1. NpPd2Ge2 (I4/mmm), (100) surface, 4.1 Å film: HSE (remark: doubtful: the result may have an error that comes from the set-up or the analysis) highest spin moment of any atom 3.798 μB
2. Y4TeSe2 (R-3m, no. 166), neutral point defect V_Se, simulation box of 28 atoms: MS0 mean density of states in a window of roughly ±0.4 eV centred on E_F 0.641 states/eV per atom
3. AuInSn (P6_3mc, no. 186), point defect Zn_Au, 1 out of 8: optB86b-vdW mean density of states in a window of roughly ±0.4 eV centred on E_F 0.414 states/eV per atom
4. W2AlInO8 (Pmmm, no. 47): r²SCAN density 7.854 g/cm3, average nearest-neighbour interatomic distance 1.915 Å, cell parameter a 3.041 Å, b-axis lattice constant 6.596 Å, lattice parameter c 6.719 Å, average nearest-neighbor distance around Al (CN = 6) 2.008 Å
5. Sb6SeTe8 (C2/m, no. 12), 2D form, 1L: r²SCAN+D3(BJ) cleavage energy E_cl 0.3 J/m²
6. BiSbAs2Se2 (C2/m): r²SCAN+D3(BJ) E_form -0.1 eV atom⁻¹
7. Ag4TeO5 (I4/m, no. 87): HSE computed smallest valence-to-conduction band gap at the same k-point 1.011 eV
8. CaIrSn3(100) surface (I4mm, no. 107), film 9.5 angstroms in thickness: MVS work function φ 4.1 eV